When V_Ag⁰ in SrPdAg4 (F-43m) (24-atom simulation cell, with respect to the elemental phases) is calculated with SCAN+rVV10 (remark: doubtful: it includes the strain energy of another functional's geometry), the E_form is 0.8 eV.
When a neutral Cu interstitial in In2Ga2S3Se3 (R3) (40-atom cell, from the pure elements) is calculated with HSE06 (remark: doubtful: it includes the strain energy of another functional's geometry), the E_form is 0.8 eV.
When N_C⁰ (next to 2 Hf and 4 Ta) in Hf2Ta2C3N (Pmmm) (32-atom simulation cell, with respect to the elemental phases) is calculated with HSE06 (remark: doubtful: it includes the strain energy of another functional's geometry), the E_form is -0.5 eV.
When V_Zn⁰ in CaZr2Zn6 (P6/mmm) (27-atom simulation cell, with respect to the elemental phases) is calculated with LDA (remark: doubtful: it includes the strain energy of another functional's geometry), the E_form is 1.9 eV.
When Cd_S⁰ in Yb2CdS4 (I41/amd) (28-atom simulation cell, with respect to the elemental phases) is calculated with PBEsol (remark: doubtful: a label or description may not fit the structure that was computed), the E_form is 1.1 eV.
We ran SOGGA11 on a neutral H interstitial in CaNi4Sb2 (P42/mnm) (28-atom cell, from the pure elements) (remark: doubtful: it includes the strain energy of another functional's geometry) and found that its E_form is 0.1 eV.
When V_Si⁰ (site 1 of 2) in TiMo2Si2C5 (R3m) (40-atom simulation cell, with respect to the elemental phases) is calculated with HSE06 (remark: doubtful: it includes the strain energy of another functional's geometry), the E_form is 6.0 eV.
When O_i⁰ in SrInBi2 (P4/mmm) (32-atom simulation cell, with respect to the elemental phases) is calculated with PBEsol, the E_form is -2.0 eV.
We ran r²SCAN on V_Au⁰ (site 1 of 4) in Au4In3Sb3 (P3m1) (30-atom simulation cell, with respect to the elemental phases) and found that its E_form is 0.5 eV.
When V_Pd⁰ in BaPd2Ge (P63/mmc) (32-atom simulation cell, with respect to the elemental phases) is calculated with PET-OMat-S (machine-learned potential), the E_form is 0.9 eV.
We ran SevenNet-l3i5 (machine-learned potential) on Fe_In⁰ in Mn2FeInN (P4/mmm) (30-atom simulation cell, with respect to the elemental phases) (remark: doubtful: it relaxed to a cell whose proportions differ from the given one's by over 8%) and found that its E_form is 0.2 eV.
When Cu_Al⁰ (next to 8 Al and 4 W) in W2RuCuAl4 (Pmm2) (32-atom simulation cell, with respect to the elemental phases) is calculated with r²SCAN, the E_form is 1.3 eV.
When Mg_Ca⁰ in Rb2CaMgSb2 (P-4m2) (24-atom simulation cell, with respect to the elemental phases) is calculated with r²SCAN, the E_form is 0.9 eV.
When a neutral O interstitial in Ba6Bi3O2 (I4/mmm) (33-atom cell, from the pure elements) is calculated with vdW-DF-C09 (remark: doubtful: it includes the strain energy of another functional's geometry), the E_form is -2.6 eV.
When a neutral Si-on-C antisite in SnSi4CGe4 (I-4m2) (50-atom cell, from the pure elements) is calculated with HSE06 (remark: doubtful: it includes the strain energy of another functional's geometry), the E_form is -3.0 eV.
We ran r²SCAN on V_Pt⁰ (4-fold site) in Ba2IrPt3Ge4 (P-4m2) (30-atom simulation cell, with respect to the elemental phases) and found that its E_form is 1.3 eV.
When V_K⁰ in KAlS2 (C2/c) (32-atom simulation cell, with respect to the elemental phases) is calculated with r²SCAN, the E_form is 4.1 eV.
When V_Pd⁰ in RbPdCuF5 (Imma) (32-atom simulation cell, with respect to the elemental phases) is calculated with LDA (remark: doubtful: it includes the strain energy of another functional's geometry), the E_form is 2.2 eV.
We ran r2SCAN+SOC on V_Ru⁰ in RuPt2CuAl2 (P-4m2) (24-atom simulation cell, with respect to the elemental phases) (remark: doubtful: it includes the strain energy of another functional's geometry) and found that its E_form is 0.3 eV.
We ran r2SCAN+D3(BJ) on V_In⁰ in Sn2In3AuS8 (R3m) (28-atom simulation cell, with respect to the elemental phases) and found that its E_form is 2.4 eV.
When In_i⁰ in MgInBi (F-43m) (24-atom simulation cell, with respect to the elemental phases) is calculated with r²SCAN (remark: doubtful), the E_form is 1.1 eV.
When V_Ta⁰ (site 3 of 3) in Ta3MoS7Se (R3m) (36-atom simulation cell, with respect to the elemental phases) is calculated with rev-vdW-DF2 (remark: doubtful: it includes the strain energy of another functional's geometry), the E_form is 5.7 eV.
We ran WC on Al_Ga⁰ in ordered PdGa0.25Al0.75 (R3) (32-atom simulation cell, with respect to the elemental phases) (remark: doubtful: it includes the strain energy of another functional's geometry) and found that its E_form is -0.5 eV.
When a neutral Sr-on-Ba antisite in BaSr (P63/mmc) (36-atom cell, Ba-rich) is calculated with PBEsol, the E_form is 0.0 eV.
We ran r2SCAN+D4 on Cd_Zn⁰ (next to 1 Se and 3 Te) in ordered Cd0.5Zn0.5Se0.25Te0.75 (Pm) (32-atom simulation cell, with respect to the elemental phases) and found that its E_form is 0.1 eV.
When a neutral Mn vacancy in RaMnN3 (Cmcm) (30-atom cell, from the pure elements) is calculated with r²SCAN (remark: doubtful: it includes the strain energy of another functional's geometry), the E_form is 2.2 eV.
We ran r2SCAN+D3(BJ)-ATM on V_Hf⁰ in HfTiSnS6 (P3m1) (36-atom simulation cell, with respect to the elemental phases) and found that its E_form is 9.9 eV.
When Bi_Ag⁰ in PtAgBi6 (R-3) (32-atom simulation cell, with respect to the elemental phases) is calculated with revTPSS (remark: doubtful: it includes the strain energy of another functional's geometry), the E_form is -0.1 eV.
We ran r²SCAN on W_Ir⁰ in IrWO5 (Amm2) (28-atom simulation cell, with respect to the elemental phases) and found that its E_form is -5.4 eV.
We ran r2SCAN+D3(BJ)-ATM on S_Te⁰ (site 2 of 3) in ordered NbWS2.5Te1.5 (P3m1) (36-atom simulation cell, with respect to the elemental phases) and found that its E_form is -1.5 eV.
When V_La⁰ in LaFe (P63/mmc) (Fe-rich limit, 32-atom supercell) is calculated with PBEsol, the E_form is 3.1 eV.
When v_Nb⁰ (site 1 of 3) in NbVC (P3m1) (36-atom simulation cell, with respect to the elemental phases) is calculated with r²SCAN, the E_form is 4.5 eV.